Calculated properties

When MoZn2 [R-3m] is calculated with DFT-HSE06, the ΔH_f is 0.16 eV/atom.

When tetragonal ordered Ga0.2In0.8N [I4/m, no. 87] is calculated with DFT (LDA) (remark: doubtful: it includes the strain energy of another functional's geometry), the ΔH_f is -0.04 eV/atom.

We ran DFT-r2SCAN on tetragonal ordered Hf0.25Zr0.75NbN [I4mm, no. 107] and found that its ΔH_f is -1.26 eV/atom.

We ran RPA@r2SCAN on trigonal ZnHfN2 [P3m1, no. 156] and found that its ΔH_f is -1.10 eV/atom.

When monoclinic LiTeO3F [C2/m, no. 12] is calculated with r2SCAN+D4, the ΔH_f is -1.44 eV/atom.

When HfNb2C2 [Immm] is calculated with DFT (LDA), the ΔH_f is -0.72 eV/atom.

We ran DFT-r2SCAN on hexagonal SrPt2Cd3 [P6/mmm, no. 191] and found that its ΔH_f is -0.52 eV/atom.

When cubic MgTiPtIr [F-43m, no. 216] is calculated with SOGGA11, the ΔH_f is -0.80 eV/atom.

We ran DFT-r2SCAN on trigonal RuAg [P3m1, no. 156] and found that its ΔH_f is 0.34 eV/atom.

When monoclinic ordered Ca2SnTe0.5Se2.5 [C2/m, no. 12] is calculated with DFT-HSE06, the ΔH_f is -1.50 eV/atom.

When orthorhombic BeCdSe2 [Pmc2_1, no. 26] is calculated with DFT-r2SCAN, the ΔH_f is -0.80 eV/atom.

When orthorhombic Ba2BeAs2 [Cmc2_1, no. 36] is calculated with DFT-r2SCAN, the ΔH_f is -1.04 eV/atom.